## monoclinic CsSi3P2 (C2/m)
r2SCAN+rVV10 results
theoretical least direct gap: 1.29 eV

## ZnBeO2 (Pna21)
G0W0 with spin-orbit coupling results
theoretical band gap: 5.67 eV

## monoclinic HgIn4Te2Se (P2/m)
r2SCAN+rVV10 results
density: 7.46 g/cm³
energy above competing phases: 48 meV/atom
cohesive energy: 2.72 eV/atom
states at Fermi level: 0.37 per eV per atom

## monoclinic yttrium sesquioxide (C2/m)
r2SCAN+rVV10 results
mean surface energy of the equilibrium shape: 1.29 J/m²
share of the equilibrium shape on its main form of face: 26 %
flatness of the equilibrium shape: 1.23
elongation of the equilibrium shape: 1.04
sphericity of the equilibrium shape: 0.89
formation energy of a 5 nm particle: -3.752 eV per atom
observed: mean surface energy 2.78 J/m² (monoclinic, surface enthalpy)

## BaLa2Ga3Al2 (R-3m)
r2SCAN+rVV10 results
formation energy: -0.60 eV/atom

## tetragonal B2AsP (P-4m2), H interstitial (H_i)
the study of a defect (r2SCAN+rVV10, against HSE06's band edges) results
defect's formation energy in mid-gap, under the growth that favours it: 3.00 eV

## delafossite copper aluminum dioxide (R-3m), neutral O-site vacancy (VO), O-rich chemical potentials
r2SCANh results
formation energy: 6.21 eV

## tetragonal RaBe2As2 (I4/mmm)
DFT-HSE06 results
theoretical least direct gap: 1.05 eV
theoretical band gap with spin-orbit coupling: 0.71 eV

## orthorhombic KAlP2 (C222_1)
DFT-HSE06 results
formation energy: -0.59 eV/atom

## RbKBi(BO3)(CO3) (R-3m)
r2SCAN+rVV10 results
net magnetic moment: 0.00 μB/atom

## cubic Rb2BaSiO4 (P2_13)
DFT-r2SCAN results
density: 4.62 g/cm³
cohesive energy: 5.09 eV/atom

## trigonal carborundum (0001) (P-3m1)
r2SCAN+rVV10 results
semilocal ionisation energy: 4.46 eV
semilocal electron affinity: 3.91 eV
observed: SiC (6H, P63mc): electron affinity 3.3 eV ((0001) face); SiC (phase not stated): ionisation energy 6.5 eV (approximate value)

## triclinic KBa7Bi2SbTe3 (P1)
r2SCAN+rVV10 results
shear modulus: 18 GPa
Young's modulus: 44 GPa

## SrO (P-3m1)
DFT-r2SCAN results
formation energy: -2.95 eV/atom
observed: SrO (rock salt, Fm-3m): formation enthalpy -141 kcal/mol

## rhombohedral RbLa4As2Te3 (R3m)
DFT-r2SCAN results
density: 5.60 g/cm³
energy above competing phases: 38 meV/atom
cohesive energy: 4.71 eV/atom
states at Fermi level: 0.23 per eV per atom

## orthorhombic NdTa3O9 (Pmc2_1)
DFT-HSE06 results
remark: 4f levels left out
theoretical band gap: 4.09 eV